Simulation summary

PBE+D3(BJ) gives SSe6TeTi4 (P3m1, no. 156) (same cell size and shape as Hf4SSe6Te) a mean distance to the nearest neighbour of 2.590 Å and a mean distance from the Ti site to its 6 nearest neighbours of 2.608 Å. DFT (PBE) gives the lanthanum bismuth sulfide LaBiS3 (P3m1, no. 156) (same cell size and shape as LaYS3) a mean distance to the nearest neighbour of 2.806 Å and a mean distance from the Bi site to its 4 nearest neighbours of 2.734 Å. r2SCAN+D3(BJ) gives the scandium gallium telluride ScGaTe3 (P3m1, no. 156) (same cell size and shape as ScInTe3) a mean distance to the nearest neighbour of 2.777 Å and a mean distance from the Ga site to its 6 nearest neighbours of 2.935 Å. DFT (PBEsol) predicts that a sheet of S4Se2Sn3 has a mean distance to the nearest neighbour of 2.600 Å, a height between the outermost atoms of 3.110 Å, a lattice constant a of 3.699 Å, a lattice constant b of 19.20 Å and a mean distance from the Sn site to its 6 nearest neighbours of 2.617 Å. DFT (PBE) gives the indium gallium aluminum nitride InGa3Al2N6 (P3m1, no. 156) (+2.25% (0001) biaxial strain, out-of-plane dimension fixed) a mean distance to the nearest neighbour of 1.975 Å, a shortest distance from Ga to its first shell of neighbours of 1.989 Å and a longest distance from Ga to its first shell of neighbours of 2.017 Å. DFT (PBEsol) gives gallium arsenide (GaAs) (Fm-3m, no. 225) (same cell size and shape as InAs) a mean distance to the nearest neighbour of 2.825 Å and a mean distance from the Ga site to its 6 nearest neighbours of 2.825 Å. DFT (PBE) predicts that CaNdZnTaO6 (F-43m) (on the lattice of SrNdZnTaO6) has a mean distance to the nearest neighbour of 2.157 Å and a mean distance from the Ca site to its 12 nearest neighbours of 2.844 Å. PBE+D3(BJ) predicts that the gold gallium selenide AuGaSe2 (P3m1, no. 156) (same cell size and shape as AuScSe2) has a mean distance to the nearest neighbour of 2.469 Å and a mean distance from the Ga site to its 7 nearest neighbours of 3.024 Å.